At the r2SCAN level, a defect pair of Ca incorporated on the Al sublattice and F incorporated on the O sublattice in sapphire (Al2O3) shows a pairing energy ((Ca_Al-F_O)^{2+} from Ca_Al^{+} + F_O^{+}, energy released on pairing) of 0.24 eV, a pairing energy ((Ca_Al-F_O)^{+} from Ca_Al^{0} + F_O^{+}, energy released on pairing) of 0.59 eV, a pairing energy ((Ca_Al-F_O)^{0} from Ca_Al^{-} + F_O^{+}, energy released on pairing) of 0.92 eV and a pairing energy ((Ca_Al-F_O)^{2-} from Ca_Al^{-} + F_O^{-}, energy released on pairing) of 0.71 eV.

According to r2SCAN+rVV10, GaVSe3 (P2_1/m, #11) has a magnetization M of 0.00 μB/atom.